{"compound": "O vacancy near the interface of monoclinic ZrO2(001) on amorphous SiO2", "system": "d = 0.6 Å from interface 2 into a-SiO2, first shell 1 Si / 1 Zr", "method": "HSE06", "remark": "one site in one model; shallow levels aren't counted", "stable charge state with the Fermi level at the VBM of monoclinic ZrO2 [e]": 2, "stable charge with the Fermi level at the CBM of monoclinic ZrO2 [e]": -1}